We ran DFT-r2SCAN on La3Ag3Sb4 in I-43d and found that its ρ is 7.60 g/cm3, its E_hull (compound itself excluded from the hull) is 52 meV/atom and its cohesive energy per atom is 3.95 eV/atom.
We ran r²SCAN+rVV10 on defect chalcopyrite zinc gallium selenide and found that its ρ is 5.20 g/cm3, its E_hull (compound itself excluded from the hull) is -28 meV/atom and its cohesive energy per atom is 3.40 eV/atom. Experimentally, ZnGa2Se4 (I-4) has a density of 5.21 g/cm³ (defect chalcopyrite, structure type marked uncertain).
When Hg2Sr3 in #127 is calculated with DFT-r2SCAN, the ρ is 6.07 g/cm3, the E_hull (compound itself excluded from the hull) is 3 meV/atom, the cohesive energy per atom is 1.74 eV/atom and the electronic DOS g(EF) is 0.80 per eV per atom.
When Ti7Cr8ScF48 in #2 is calculated with r²SCAN+U, the ρ is 3.50 g/cm3 and the E_hull (compound itself excluded from the hull) is 2 meV/atom.
When TaTi7N8 in #225 is calculated with DFT-PBEsol, the ρ is 6.90 g/cm3, the E_hull (compound itself excluded from the hull) is 20 meV/atom and the electronic DOS g(EF) is 0.39 per eV per atom.
We ran DFT-r2SCAN on WSr3N4 in #31 and found that its ρ is 5.38 g/cm3, its E_hull (compound itself excluded from the hull) is 49 meV/atom and its cohesive energy per atom is 5.20 eV/atom.
We ran r²SCAN+rVV10 on ullmannite-type PdSbS and found that its ρ is 7.20 g/cm3, its E_hull (compound itself excluded from the hull) is -57 meV/atom, its cohesive energy per atom is 3.90 eV/atom and its electronic DOS g(EF) is 0.35 per eV per atom.
We ran DFT-r2SCAN on CaAgSb in Pnma and found that its ρ is 5.98 g/cm3, its E_hull (compound itself excluded from the hull) is 7 meV/atom and its cohesive energy per atom is 3.30 eV/atom.
We ran r²SCAN+rVV10 on In4SbP3 in #38 and found that its ρ is 5.06 g/cm3, its E_hull (compound itself excluded from the hull) is 47 meV/atom and its cohesive energy per atom is 3.27 eV/atom.
When Rh2LiSb in #225 is calculated with r²SCAN+rVV10, the ρ is 9.72 g/cm3, the E_hull (compound itself excluded from the hull) is -102 meV/atom, the cohesive energy per atom is 4.63 eV/atom and the electronic DOS g(EF) is 0.41 per eV per atom.
We ran DFT-r2SCAN on NbMg2N3 in #14 and found that its ρ is 4.83 g/cm3, its E_hull (compound itself excluded from the hull) is 12 meV/atom and its cohesive energy per atom is 5.27 eV/atom.
When InTcZr2 in #225 is calculated with r²SCAN+rVV10, the ρ is 8.36 g/cm3, the E_hull (compound itself excluded from the hull) is 157 meV/atom, the cohesive energy per atom is 5.62 eV/atom and the electronic DOS g(EF) is 0.52 per eV per atom.
We ran DFT-r2SCAN on Ti2ZrS in #63 and found that its ρ is 5.55 g/cm3, its E_hull (compound itself excluded from the hull) is -41 meV/atom, its cohesive energy per atom is 5.46 eV/atom and its electronic DOS g(EF) is 0.63 per eV per atom.
When PdFe3 in #225 is calculated with DFT-r2SCAN, the ρ is 8.83 g/cm3, the cohesive energy per atom is 4.51 eV/atom and the electronic DOS g(EF) is 0.62 per eV per atom.
We ran DFT-r2SCAN on θ-copper dialuminide in #140 and found that its ρ is 4.52 g/cm3, its E_hull (compound itself excluded from the hull) is 52 meV/atom, its cohesive energy per atom is 3.85 eV/atom and its electronic DOS g(EF) is 0.32 per eV per atom. Measurements on it find a density of 4.36 g/cm³ (θ).
When Mg32C15Sb in #229 is calculated with DFT-HSE06, the ρ is 2.68 g/cm3 and the E_hull (compound itself excluded from the hull) is 286 meV/atom.
When ZrNi3Ge2 in C2/m is calculated with DFT-r2SCAN, the ρ is 8.25 g/cm3, the E_hull (compound itself excluded from the hull) is 16 meV/atom, the cohesive energy per atom is 5.10 eV/atom and the electronic DOS g(EF) is 0.50 per eV per atom.
When Tc3Mo2Ti3 in #71 is calculated with DFT-r2SCAN, the ρ is 8.69 g/cm3, the E_hull (compound itself excluded from the hull) is -15 meV/atom, the cohesive energy per atom is 5.97 eV/atom and the electronic DOS g(EF) is 0.54 per eV per atom.
We ran r²SCAN+rVV10 on calcium scandate in #62 and found that its ρ is 3.96 g/cm3, its E_hull (compound itself excluded from the hull) is -24 meV/atom and its cohesive energy per atom is 6.91 eV/atom. Experimentally, it has a density of 3.89 g/cm³.
We ran DFT-HSE06 on Mg32SnC15 in Im-3m and found that its ρ is 2.67 g/cm3 and its E_hull (compound itself excluded from the hull) is 289 meV/atom.
We ran r²SCAN+D4 on PSe in #60 and found that its ρ is 3.78 g/cm3 and its E_hull (compound itself excluded from the hull) is 74 meV/atom.
When TlAlS in P31m is calculated with r²SCAN+rVV10, the ρ is 6.22 g/cm3, the E_hull (compound itself excluded from the hull) is 255 meV/atom, the cohesive energy per atom is 3.50 eV/atom and the electronic DOS g(EF) is 0.27 per eV per atom.
When Al4Fe3Re2 in #12 is calculated with DFT-r2SCAN, the ρ is 8.95 g/cm3, the E_hull (compound itself excluded from the hull) is 129 meV/atom, the cohesive energy per atom is 4.96 eV/atom and the electronic DOS g(EF) is 0.35 per eV per atom.
We ran r²SCAN+rVV10 on Hg2CaSe2S in #36 and found that its ρ is 5.90 g/cm3, its E_hull (compound itself excluded from the hull) is 179 meV/atom and its cohesive energy per atom is 2.85 eV/atom.
We ran DFT-r2SCAN on Y8C5 in #12 and found that its ρ is 4.71 g/cm3 and its cohesive energy per atom is 5.84 eV/atom.
When Hf2Cr2C3 in C2/m (no spin) is calculated with DFT-r2SCAN, the ρ is 10.20 g/cm3, the cohesive energy per atom is 6.62 eV/atom and the electronic DOS g(EF) is 0.579 per eV per atom.
We ran DFT-r2SCAN on Y4GeSe3 in #139 and found that its ρ is 5.66 g/cm3, its E_hull (compound itself excluded from the hull) is -3 meV/atom, its cohesive energy per atom is 5.37 eV/atom and its electronic DOS g(EF) is 0.33 per eV per atom.
We ran DFT (LDA) on Sn2PdNa6 in #166 and found that its ρ is 3.48 g/cm3 and its electronic DOS g(EF) is 0.42 per eV per atom.
When AlIn3P4 in #121 is calculated with r²SCAN+rVV10, the ρ is 4.27 g/cm3, the E_hull (compound itself excluded from the hull) is 2 meV/atom and the cohesive energy per atom is 3.68 eV/atom.
When VCd2BiO6 in #36 is calculated with DFT-r2SCAN, the ρ is 6.87 g/cm3, the E_hull (compound itself excluded from the hull) is -5 meV/atom and the cohesive energy per atom is 4.42 eV/atom.
When V7OsSr16O32 in #47 is calculated with r²SCAN+U, the ρ is 5.48 g/cm3.
We ran DFT-r2SCAN on Ba3IrIn in Pnma and found that its ρ is 5.60 g/cm3, its E_hull (compound itself excluded from the hull) is 106 meV/atom, its cohesive energy per atom is 3.41 eV/atom and its electronic DOS g(EF) is 0.83 per eV per atom.